Computed values

Crystal & Symmetry & Case & Functional & Result \\
\hline
Zn$_2$Ti & P6$_3$/mmc & ε = -1.5% along [11$\bar{2}$0], all other strain components zero & PET-OMat-S (machine-learned potential) & strain energy per atom 2.043 meV atom⁻¹; σ$_{uniaxial}$ (tensile > 0) -2.913 GPa \\
tetragonal perovskite barium metatitanate & - & (100) plane strained biaxially by -1.5% & CHGNet 0.3.0+D3(BJ) (machine-learned potential) & strain energy per atom 3.998 meV atom⁻¹; average of the two in-plane principal stresses (tension taken as positive) -3.265 GPa \\